A Ga atom (bonded to 4 O at 1.83 to 1.90 Å) in amorphous InGaZnO4 (defect-free, quenched sample 2) was studied in r2SCAN with semicore states (remark: such values missed their lab check; a learned potential made the glass), where its NQCC C_Q for Ga-71 equals -18.5 MHz.
A Ga atom (bonded to 5 O; 3.03 Å from the defect) at an O vacancy holding one H (charge -1; as H on metal; the missing O was bonded to 1 In and 2 Ga; nearest metals Ga at 1.4 Å, In at 1.9 Å, Ga at 2.1 Å, In at 3.4 Å and Ga at 3.5 Å) in amorphous mixed oxide of indium, gallium and zinc in the atomic proportions 1:4:1 was studied in r2SCAN meta-GGA (remark: such values missed their lab check; a learned potential made the glass; metals trap two of the electrons, and in HSE06 such forms are almost never as stable as charge +1), where its NQCC C_Q for Ga-71 equals -7.9 MHz and its asymmetry parameter η of the electric field gradient tensor equals 0.89.
Within r2SCAN meta-GGA, a Ga atom (bonded to 4 O; 3.79 Å from the defect) at an O vacancy holding two H (charge 0; as two H on metals; the missing O was bonded to 2 Ga and 1 Zn; nearest metals Ga at 1.8 Å, Zn at 1.9 Å, Ga at 2.2 Å, Zn at 3.2 Å and Ga at 3.2 Å) in a-GaZnO (Ga:Zn = 1:1) (remark: such values missed their lab check; a learned potential made the glass) is found to have a NQCC C_Q for Ga-71 of 5.6 MHz and an asymmetry parameter η of the electric field gradient tensor of 0.85.
Within LAK on r2SCAN geometries, a Ga atom (bonded to 5 O; to 4 O without the defect; 3.87 Å from the defect) at interstitial H (charge -1; as H on metal; nearest metals In at 1.8 Å, In at 2.2 Å, Ga at 2.3 Å, In at 2.6 Å and Ga at 3.5 Å) in amorphous In-Ga oxide (In:Ga = 2:1) (remark: such values missed their lab check; a learned potential made the glass; usually not the lowest form at this charge) is found to have a NQCC C_Q for Ga-71 of 27.6 MHz.
A Ga atom (bonded to 4 O; 3.34 Å from the defect) at an O vacancy (charge +2; the missing O was bonded to 1 In and 2 Ga; nearest metals In at 1.8 Å, Ga at 2.1 Å, Ga at 2.9 Å, Zn at 3.2 Å and Ga at 3.3 Å) in amorphous mixed oxide of indium, gallium and zinc in the atomic proportions 1:2:1 was studied in HSE06 on r2SCAN geometries (remark: such values missed their lab check; a learned potential made the glass), where its NQCC C_Q for Ga-71 equals 27.7 MHz.
A Ga atom (neighbours O at 1.81, 1.84, 1.86 and 1.91 Å; nearest metal Ga at 2.71 Å; 3.41 Å from the defect) at an O vacancy (charge +2; the missing O was bonded to 1 In and 2 Ga; nearest metals Ga at 2.1 Å, In at 2.1 Å, Ga at 2.2 Å, Ga at 2.6 Å and Ga at 3.4 Å) in amorphous In-Ga oxide (In:Ga = 1:2) was studied in LAK on r2SCAN geometries (remark: such values missed their lab check; a learned potential made the glass; includes a lasting rearrangement of the glass), where its NQCC C_Q for Ga-71 equals 29.5 MHz and its asymmetry parameter η of the electric field gradient tensor equals 0.28.
A Ga atom (bonded to 4 O; 3.33 Å from the defect) at an O vacancy holding one H (charge -1; as H on metal; the missing O was bonded to 2 In and 2 Zn; nearest metals Zn at 2.0 Å, In at 2.3 Å, In at 2.4 Å, Ga at 2.5 Å and Zn at 2.6 Å) in amorphous mixed oxide of indium, gallium and zinc in the atomic proportions 3:1:1 was studied in r2SCAN meta-GGA (remark: such values missed their lab check; a learned potential made the glass; it may ionize in a larger cell; metals trap two of the electrons, and in HSE06 such forms are almost never as stable as charge +1), where its NQCC C_Q for Ga-71 equals -16.3 MHz and its asymmetry parameter η of the electric field gradient tensor equals 0.69.
Within r2SCAN meta-GGA, a Ga atom (bonded to 4 O; 3.63 Å from the defect) at an O vacancy (charge +2; the missing O was bonded to 3 In; nearest metals In at 2.2 Å, In at 2.9 Å, In at 3.0 Å, Zn at 3.1 Å and Ga at 3.6 Å) in amorphous mixed oxide of indium, gallium and zinc in the atomic proportions 2:1:2 (remark: such values missed their lab check; a learned potential made the glass) is found to have a NQCC C_Q for Ga-71 of 16.3 MHz and an asymmetry parameter η of the electric field gradient tensor of 0.49.
Within LAK on r2SCAN geometries, a Ga atom (bonded to 4 O; 3.30 Å from the defect) at an O vacancy (charge 0; the missing O was bonded to 3 Ga; nearest metals Ga at 1.5 Å, Ga at 1.7 Å, Ga at 2.5 Å, In at 3.0 Å and Ga at 3.3 Å) in a-InGaO (In:Ga = 1:1) (remark: such values missed their lab check; a learned potential made the glass) is found to have a NQCC C_Q for Ga-71 of 12.9 MHz.
A Ga atom (bonded to 5 O; 2.98 Å from the defect) at interstitial H (charge -1; as a hydroxyl; nearest metals Zn at 2.5 Å, In at 2.5 Å, Zn at 2.6 Å, Zn at 2.6 Å and In at 2.7 Å) in amorphous In-Ga-Zn oxide (In:Ga:Zn = 1:1:4) was studied in HSE06 on r2SCAN geometries (remark: such values missed their lab check; a learned potential made the glass; it may ionize in a larger cell; metals trap two of the electrons, and in HSE06 such forms are almost never as stable as charge +1; includes a lasting rearrangement of the glass; the sign means little, as η is near 1), where its NQCC C_Q for Ga-71 equals -22.1 MHz.
Within HSE06 on r2SCAN geometries, a Ga atom (bonded to 4 O; 3.43 Å from the defect) at an O vacancy holding two H (charge 0; as two H on metals; the missing O was bonded to 3 Ga; nearest metals Ga at 1.6 Å, Ga at 2.0 Å, Ga at 2.1 Å, Ga at 3.5 Å and Ga at 3.5 Å) in amorphous Ga-Zn oxide (Ga:Zn = 5:1) (remark: such values missed their lab check; a learned potential made the glass) is found to have a NQCC C_Q for Ga-71 of -23.1 MHz.
A Ga atom (bonded to 4 O at 1.82 to 1.88 Å) (the higher in coupling of 2 such) in a-GaZnO (Ga:Zn = 1:2) (defect-free, quenched sample 2) was studied in HSE06 on r2SCAN geometries (remark: such values missed their lab check; a learned potential made the glass), where its NQCC C_Q for Ga-71 equals 19.4 MHz.